GGA-PBEsol gives Ba2SrCa intermetallic (P4mm, #99) an electronic density of states near the Fermi level (within about 0.2 eV) of 1.296 states/eV per atom, an average Fermi velocity of 2.054 10⁵ m/s, a VRH shear modulus G of 6.06 GPa, an E_VRH of 15.44 GPa, an elastic stiffness constant C11 of 13.36 GPa and an elastic stiffness constant C12 of 10.59 GPa. r2SCAN+rVV10 gives Ba2Fe2Rh2SbAs3 (C2) an electronic density of states near the Fermi level (within about 0.2 eV) of 0.497 states/eV per atom. GGA-PBEsol gives the scandium hafnium oxide Sc2HfO2 (Immm, #71) an electronic density of states near the Fermi level (within about 0.2 eV) of 0.576 states/eV per atom, a VRH shear modulus G of 74.85 GPa, an E_VRH of 194.1 GPa, an isotropic Poisson ratio (VRH) of 0.296, a vL (polycrystal) of 5.863 km/s and an isotropic aggregate VS of 3.155 km/s. GGA-PBEsol predicts that the yttrium palladium rhodium germanide YPdRhGe2 (I-4m2, #119) has an electronic density of states near the Fermi level (within about 0.2 eV) of 0.656 states/eV per atom, a VRH shear modulus G of 48.35 GPa, an E_VRH of 129.7 GPa, an elastic stiffness constant C11 of 183.0 GPa, an elastic stiffness constant C12 of 84.76 GPa and an elastic stiffness constant C13 of 124.3 GPa. GGA-PBEsol gives CoPt2Ni intermetallic (P2/m, #10) (-1.2% biaxial strain in the (001) plane) an electronic density of states near the Fermi level (within about 0.2 eV) of 1.228 states/eV per atom, an average Fermi velocity of 3.028 10⁵ m/s, a spin polarization P close to the Fermi level of -67.00 %, a maximum local spin moment of 1.905 Bohr magnetons, a strain energy per atom of 6.171 meV/atom and a ⟨σ∥⟩ (tension positive) of -6.456 GPa. HSE gives TaAgGe2 (P4/nmm) an electronic density of states near the Fermi level (within about 0.2 eV) of 0.273 states/eV per atom, a VRH shear modulus G of 58.27 GPa, an E_VRH of 153.7 GPa, an elastic stiffness constant C11 of 219.7 GPa, an elastic stiffness constant C12 of 156.8 GPa and an elastic stiffness constant C13 of 89.16 GPa. HSE predicts that Y2NS (R3m) has an electronic density of states near the Fermi level (within about 0.2 eV) of 0.395 states/eV per atom and an average Fermi velocity of 4.320 10⁵ m/s. r²SCAN predicts that NbTa2Mo3 intermetallic (Amm2, #38) has an electronic density of states near the Fermi level (within about 0.2 eV) of 0.648 states/eV per atom, a Drude plasma energy ħω_p averaged over directions of 7.234 eV and a direction-averaged ρλ of 7.482 10⁻¹⁶ Ω m². GGA-PBEsol gives diiron silicide (Fe2Si) (P-3m1, #164) an electronic density of states near the Fermi level (within about 0.2 eV) of 0.572 states/eV per atom, a spin polarization P close to the Fermi level of 54.59 % and a maximum local spin moment of 2.552 Bohr magnetons. PBEsol+SOC predicts that tungsten (W) (P6/mmm, #191) has an electronic density of states near the Fermi level (within about 0.2 eV) of 1.188 states/eV per atom and an average Fermi velocity of 3.265 10⁵ m/s. LDA (VWN) predicts that Sc3IrGaAl2Ge2 (Amm2) has an electronic density of states near the Fermi level (within about 0.2 eV) of 0.288 states/eV per atom. GGA-PBEsol predicts that Cr2FeAl intermetallic (Pmmm, #47) (+1.2% biaxial strain in the (001) plane) (remark: doubtful) has an electronic density of states near the Fermi level (within about 0.2 eV) of 0.866 states/eV per atom, an average Fermi velocity of 2.331 10⁵ m/s, a spin polarization P close to the Fermi level of -64.23 %, a maximum local spin moment of 1.392 Bohr magnetons, a strain energy per atom of 3.764 meV/atom and a ⟨σ∥⟩ (tension positive) of 4.420 GPa. HSE gives the iron silver oxide Fe3Ag3O4 (R-3m, #166) (on the lattice of Ag3Au3O4) an electronic density of states near the Fermi level (within about 0.2 eV) of 0.183 states/eV per atom, a spin polarization P close to the Fermi level of -99.81 % and a maximum local spin moment of 3.270 Bohr magnetons. r²SCAN gives InNbCu4 intermetallic (F-43m, #216) (remark: doubtful) an electronic density of states near the Fermi level (within about 0.2 eV) of 0.511 states/eV per atom and a maximum local spin moment of 1.407 Bohr magnetons. r²SCAN predicts that the scandium gallium phosphide Sc3GaP4 (Pm, #6) has an electronic density of states near the Fermi level (within about 0.2 eV) of 0.058 states/eV per atom. MS-PBEl predicts that LaRu2SiAs (I4mm) has an electronic density of states near the Fermi level (within about 0.2 eV) of 0.421 states/eV per atom. DFT-LDA predicts that the strontium nickel copper antimonide Sr2NiCuSb2 (P-6m2, #187) (+2.4% biaxial strain in the (0001) plane, other dimensions held) has an electronic density of states near the Fermi level (within about 0.2 eV) of 0.652 states/eV per atom, a strain energy per atom of 14.98 meV/atom and a ⟨σ∥⟩ (tension positive) of 4.276 GPa. GGA-PBEsol gives Cd4SSeTe2 (R-3m, #166) (at 1.5 GPa) an electronic density of states near the Fermi level (within about 0.2 eV) of 0.278 states/eV per atom. optB88-vdW predicts that TiInSeS (R3m, #160) (on the lattice of ZrInSeS) has an electronic density of states near the Fermi level (within about 0.2 eV) of 0.844 states/eV per atom and an average Fermi velocity of 2.613 10⁵ m/s. GGA-PBEsol predicts that Ca2CdIn intermetallic (P4/mmm, #123) has an electronic density of states near the Fermi level (within about 0.2 eV) of 0.549 states/eV per atom, an average Fermi velocity of 5.929 10⁵ m/s, a Drude plasma energy ħω_p averaged over directions of 5.356 eV, a free-carrier plasma energy in the ab plane of 5.650 eV, a ħω_p,c of 4.712 eV and a direction-averaged ρλ of 13.83 10⁻¹⁶ Ω m². HISS predicts that orthorhombic tungsten diphosphide has an electronic density of states near the Fermi level (within about 0.2 eV) of 0.131 states/eV per atom. r²SCAN predicts that Sr2Zn4AlGaGe2 (Amm2) has an electronic density of states near the Fermi level (within about 0.2 eV) of 0.225 states/eV per atom. MS1 gives Zr2PdAl3 (R-3m) an electronic density of states near the Fermi level (within about 0.2 eV) of 0.883 states/eV per atom. GGA-PBEsol predicts that the lanthanum cobalt aluminum boride LaCo2Al2B (P4/mmm, #123) has an electronic density of states near the Fermi level (within about 0.2 eV) of 0.588 states/eV per atom, a spin polarization P close to the Fermi level of 16.54 %, a VRH shear modulus G of 78.66 GPa, an E_VRH of 194.8 GPa, an elastic stiffness constant C11 of 275.4 GPa and an elastic stiffness constant C12 of 51.11 GPa.